First-principles data

## orthorhombic yttrium indium nitride Y2InN3 in Immm
HSE03 results
theoretical bandgap: 2.09 eV

## cubic zinc oxide (ZnO) in F-43m, uniaxial strain ε = -3% along [111]
GW (G0W0 from LDA) results
theoretical bandgap: 2.12 eV
observed: unstrained ZnO (zinc blende, F-43m): band gap = 3.27 eV

## Ba3SrSn4O12 in Pmm2, -1.2% uniaxial strain along [100]
DFT (PBEsol) results
cell volume per atom: 13.8 Å³/atom

## trigonal ordered Zn0.75Hg0.25Se0.25S0.25Te0.5 in P3m1
MACE-MPA-0 (machine-learned potential) results
lowest Γ-point phonon frequency excluding acoustic modes (imaginary reported as negative): 23.20 cm^-1